compound & space group & theory & result \\
\hline
Zn$_{2}$GeSiP$_{4}$ & I$\bar{4}$ & DFT-r2SCAN & lattice thermal conductivity in its best direction at 300 K by the Boltzmann equation in r2SCAN 31.05 W/(m K) \\
β-Cd$_{3}$TeO$_{6}$ & - & DFT-r2SCAN & volume 13.5 Å³/atom \\